diamond cubic Si, Bi$_{\mathrm{Si}}$–C$_{\mathrm{Si}}$ center, charge +1, C3v symmetry, local vibrational mode: the only one, 2-fold degenerate; RPBE at r²SCAN's lattice; vibrational wavenumber in the harmonic approximation using a cell with 64 sites and a single k point 631 1/cm
clean Ru(0001), band of the up-and-down vibration of H bonded to three Ru (mixed with the rock of CH3 bonded to O; one mode per cell) at the reacting site before the step OMe* + H* → MeOH (earlier: MeOH dissociates at a bond to H), 1.0 nm² cell; rev-vdW-DF2 (remark: such values missed their lab check in r2SCAN+rVV10); harmonic vibrational wavenumber ν̃ 1126 1/cm
clean Si0.25Ge0.75(001)-2×1, band of the bend of SiH bonded to two Ge and Si (2 modes per cell) at the reacting site after the step GeH4(g) → GeH3* + H* (at the two atoms of one dimer (bare Si and bare Si)), 2.5 nm² cell; PBEsol (remark: the product may have lower forms); intensity-weighted mean harmonic frequency 573 1/cm
dried amorphous SiO$_2$ slab with a free OH coverage of 1.4 per nm² and strained Si exposed at the surface, band of the antisymmetric C-H stretch of CH3 bonded to Si (6 modes per cell) at the reacting site after the step O-H* + SiMe3(NMe2) → O-SiMe3* + HNMe2, 1.5 nm² cell; r²SCAN+rVV10 (remark: such values missed their lab check in r2SCAN+rVV10; one small patch, and a learned potential made the glass; the product may have lower forms); intensity-weighted mean harmonic frequency 3101 1/cm; anharmonic vibrational frequency in the Morse approximation 2974 1/cm; harmonic band position after H → D exchange 2293 1/cm
a-Si$_3$N$_4$ surface model with NH$_2$ and NH terminations (areal densities of 4.3 and 4.3 nm⁻², respectively), band of the antisymmetric N-H stretch of NH2 bonded to Si (the higher in wavenumber of 2 such; one mode per cell), 1.2 nm² cell; PBEsol (remark: such values missed their lab check in r2SCAN+rVV10; one small patch, and a learned potential made the glass); harmonic vibrational wavenumber ν̃ 3508 1/cm
4H-SiC, B$_{\mathrm{Si}}$–F$_{\mathrm{i}}$ center, 4H polytype, charge 0, Cs symmetry, local vibrational mode: the highest of 4; RPBE at r²SCAN's lattice (remark: the structure may be metastable in r2SCAN; may lie within the host's longitudinal optical band); ω$_{harm}$ 950 1/cm
zinc-blende SiGe, V$_{\mathrm{Si}}$–H$_{\mathrm{i}}$ center, an ordered alloy, charge -1, C3v symmetry, local vibrational mode: the 2nd highest of 2, a bend or wag of H across its bond to Ge, 2-fold degenerate; PBEsol at r²SCAN's lattice (remark: the ground state's spin is unsure; another spin is lower in r2SCAN); vibrational wavenumber in the harmonic approximation using a cell with 64 sites and a single k point 486 1/cm
gaseous ZrOCl⁻, singlet, anion of: chlorooxozirconium; ωB97X-D3(BJ); harmonic frequency ω_1 (of 3 modes, lowest first) 155 1/cm; harmonic frequency ω_2 (of 3 modes, lowest first) 330 1/cm; harmonic frequency ω_3 (of 3 modes, lowest first) 935 1/cm
gaseous CuI2, name: copper diiodide; ωB97X-D3(BJ); harmonic frequency ω_1 (of 4 modes, lowest first) 4 1/cm; harmonic frequency ω_2 (of 4 modes, lowest first) 35 1/cm; harmonic frequency ω_3 (of 4 modes, lowest first) 162 1/cm; harmonic frequency ω_4 (of 4 modes, lowest first) 354 1/cm
2H-WS$_2$ (space group P6$_3$/mmc), H$_{\mathrm{i}}$, 2H polytype, at the measured lattice, charge 0, Cs symmetry, local vibrational mode: the 2nd highest of 4, a bend or wag of H across its bond to S; PBEsol; ω$_{harm}$ 562 1/cm
baddeleyite-type HfO$_2$, Nb$_{\mathrm{Hf}}$–N$_{\mathrm{i}}$ center, charge +4, C1 symmetry, local vibrational mode: the 2nd highest of 2; RPBE at r²SCAN's lattice (remark: its lab check passed, but had no case like this; may lie within the host's longitudinal optical band); ω$_{harm}$ 838 1/cm
α-Al2O3 (space group R-3c), Hf on Al's site next to interstitial H, charge -2, C1 symmetry, local vibrational mode: the 2nd highest of 3; RPBE at r²SCAN's lattice; ω$_{harm}$ 1736 1/cm